Computed values

formula	space group	system	functional	result	measured
monoclinic titanium oxide (Ti8O15)	C2/m	-	GGA-PBEsol	net magnetic moment 0.00 μB per atom	-
cubic Ca12IrPb4 intermetallic	Im-3m	-	a learned potential, on a structure that the potential relaxed and DFT didn't	volume by a learned potential, on a structure that it relaxed and DFT didn't 31.81 Å³ per atom; formation energy by a learned potential, on a structure that it relaxed and DFT didn't -0.337 eV per atom; energy above rivals by a learned potential, on a structure that it relaxed and DFT didn't 169 meV per atom	-
cubic Ga2Se16Sn2Sr6Zn3	I2_13	-	r2SCAN+rVV10	net magnetic moment 0.00 μB per atom	-
orthorhombic iridium tantalum oxide (IrTaO4)	Fdd2	-	HSE	formation energy -1.96 eV per atom	-
tetragonal protactinium ruthenium germanide (PaRu2Ge2)	I4/mmm	-	r²SCAN	volume 17.5 Å³ per atom	-
cubic zirconium sulfide (ZrS2)	Fd-3m	-	r2SCAN+rVV10	computed band gap 0.71 eV	ZrS2 (1T, P-3m1): band gap = 1.68 eV
tetragonal Ba2Cl2H4Sr	I4/mmm	-	r²SCAN	density 3.81 g/cm³; energy above competing phases 13 meV/atom; cohesive energy 3.42 eV/atom	-
monoclinic AlAs6BeLiSi3	P2_1	-	HSE	computed band gap 1.67 eV	-
orthorhombic indium gallium oxide (InGaO3)	Pnma	-	r²SCAN	density 6.27 g/cm³; energy above competing phases 1 meV/atom; cohesive energy 4.72 eV/atom	-
Na2HgIn	F-43m	-	r2SCAN+rVV10	formation energy -0.23 eV per atom	-
CuSi2N3	Cmc21	-	derived from HSE06, and from the study of doping limits (r2SCAN, against HSE06's band edges)	span between the two doping limits 1.58 eV	-
(001) tetragonal CdLi2S4Si surface	I-42m	-	HSE06, as a correction to r2SCAN+rVV10	ionisation energy by HSE06 at the most stable face 7.37 eV; electron affinity by HSE06 4.94 eV	-
rhombohedral BF24P7Pt2	R3m	-	HSE06+D3	net magnetic moment 0.00 μB per atom	-
cubic F4O3PbS	P2_13	-	r²SCAN	volume 14.9 Å³ per atom	-
tetragonal cesium strontium antimonide (CsSrSb)	P4/nmm	-	HSE	computed least direct gap 2.06 eV; computed band gap with spin-orbit coupling 1.91 eV	-
tetragonal Sc3WRu4 intermetallic	P4/mmm	(421)-oriented surface	r²SCAN	surface energy 2.54 J/m²	-